Computed values

Task: estimate the DFT (r2SCAN) result for Cl substituting for Ru at the Σ5 (210)[001] symmetric tilt grain boundary in RuAl with the CsCl structure (lowest-energy site, one solute atom per 1.19 nm²).
Answer: minimum Cl-Ru distance from the solute 2.33 Å, minimum Cl-Al distance from the solute 2.65 Å, Bader charge of the Cl solute -0.62 e and site volume of the Cl solute from Voronoi tessellation 14.6 Å^3